Calculated properties

We ran TDDFT on the F centre (PBE0, in an embedded cluster) on tetragonal K<sub>2</sub>MgF<sub>4</sub> [I4/mmm] and found that its mean F-center absorption energy (TDDFT) is 3.78 eV, its F-centre excitation energy (lowest band component, TD-DFT) is 3.625 eV and its TD-DFT splitting of the F-centre absorption band is 0.45 eV.
When tetragonal Cs<sub>2</sub>MgF<sub>4</sub> [I4/mmm] is calculated with TDDFT on the F centre (PBE0, in an embedded cluster), the mean F-center absorption energy (TDDFT) is 2.93 eV, the F-centre excitation energy (lowest band component, TD-DFT) is 2.84 eV and the TD-DFT splitting of the F-centre absorption band is 0.14 eV.
When cubic MgTe [F-43m] is calculated with TDDFT on the F centre (PBE0, in an embedded cluster), the mean F-center absorption energy (TDDFT) is 2.12 eV, the F-centre excitation energy (lowest band component, TD-DFT) is 2.124 eV and the TD-DFT splitting of the F-centre absorption band is 0.00 eV.
When rock-salt SrO [Fm-3m] is calculated with TDDFT on the F centre (PBE0, in an embedded cluster), the mean F-center absorption energy (TDDFT) is 3.21 eV, the F-centre excitation energy (lowest band component, TD-DFT) is 3.21 eV and the TD-DFT splitting of the F-centre absorption band is 0.00 eV.
When SrCaO2 [P4/mmm] is calculated with TDDFT on the F centre (PBE0, in an embedded cluster), the mean F-center absorption energy (TDDFT) is 3.46 eV, the F-centre excitation energy (lowest band component, TD-DFT) is 3.19 eV and the TD-DFT splitting of the F-centre absorption band is 0.83 eV.
When tetragonal RbLiTe [P4/nmm] is calculated with TDDFT on the F centre (PBE0, in an embedded cluster), the mean F-center absorption energy (TDDFT) is 2.00 eV, the F-centre excitation energy (lowest band component, TD-DFT) is 1.87 eV and the TD-DFT splitting of the F-centre absorption band is 0.18 eV.
When tetragonal Rb<sub>2</sub>MgCl<sub>4</sub> [I4/mmm] is calculated with TDDFT on the F centre (PBE0, in an embedded cluster), the mean F-center absorption energy (TDDFT) is 2.63 eV, the F-centre excitation energy (lowest band component, TD-DFT) is 2.41 eV and the TD-DFT splitting of the F-centre absorption band is 0.32 eV.
When B3 BeS is calculated with TDDFT on the F centre (PBE0, in an embedded cluster), the mean F-center absorption energy (TDDFT) is 3.03 eV, the F-centre excitation energy (lowest band component, TD-DFT) is 3.03 eV and the TD-DFT splitting of the F-centre absorption band is 0.00 eV.
We ran TDDFT on the F centre (PBE0, in an embedded cluster) on orthorhombic perovskite NaMgF<sub>3</sub> and found that its mean F-center absorption energy (TDDFT) is 5.00 eV, its F-centre excitation energy (lowest band component, TD-DFT) is 4.783 eV and its TD-DFT splitting of the F-centre absorption band is 0.51 eV.
When KLiTe [P4/nmm] is calculated with TDDFT on the F centre (PBE0, in an embedded cluster), the mean F-center absorption energy (TDDFT) is 2.19 eV, the F-centre excitation energy (lowest band component, TD-DFT) is 2.048 eV and the TD-DFT splitting of the F-centre absorption band is 0.21 eV.
We ran TDDFT on the F centre (PBE0, in an embedded cluster) on rhombohedral KNaCl<sub>2</sub> [R-3m] and found that its mean F-center absorption energy (TDDFT) is 2.68 eV, its F-centre excitation energy (lowest band component, TD-DFT) is 2.68 eV and its TD-DFT splitting of the F-centre absorption band is 0.00 eV.
We ran TDDFT on the F centre (PBE0, in an embedded cluster) on tetragonal K<sub>4</sub>OBr<sub>2</sub> [I4/mmm] and found that its mean F-center absorption energy (TDDFT) is 2.10 eV, its F-centre excitation energy (lowest band component, TD-DFT) is 1.964 eV and its TD-DFT splitting of the F-centre absorption band is 0.42 eV.
When tetragonal RbNaS [P4/nmm] is calculated with TDDFT on the F centre (PBE0, in an embedded cluster), the mean F-center absorption energy (TDDFT) is 2.52 eV, the F-centre excitation energy (lowest band component, TD-DFT) is 2.37 eV and the TD-DFT splitting of the F-centre absorption band is 0.23 eV.
We ran TDDFT on the F centre (PBE0, in an embedded cluster) on tetragonal Na<sub>2</sub>BrCl [P4/mmm] and found that its mean F-center absorption energy (TDDFT) is 2.95 eV, its F-centre excitation energy (lowest band component, TD-DFT) is 2.90 eV and its TD-DFT splitting of the F-centre absorption band is 0.08 eV.
We ran TDDFT on the F centre (PBE0, in an embedded cluster) on tetragonal Li<sub>4</sub>OCl<sub>2</sub> [I4/mmm] and found that its mean F-center absorption energy (TDDFT) is 3.48 eV, its F-centre excitation energy (lowest band component, TD-DFT) is 3.46 eV and its TD-DFT splitting of the F-centre absorption band is 0.07 eV.
When tetragonal Cs<sub>3</sub>Mg<sub>2</sub>Cl<sub>7</sub> [I4/mmm] is calculated with TDDFT on the F centre (PBE0, in an embedded cluster), the mean F-center absorption energy (TDDFT) is 2.63 eV, the F-centre excitation energy (lowest band component, TD-DFT) is 2.37 eV and the TD-DFT splitting of the F-centre absorption band is 0.39 eV.
We ran TDDFT on the F centre (PBE0, in an embedded cluster) on B3 BeTe and found that its mean F-center absorption energy (TDDFT) is 2.00 eV, its F-centre excitation energy (lowest band component, TD-DFT) is 1.997 eV and its TD-DFT splitting of the F-centre absorption band is 0.00 eV.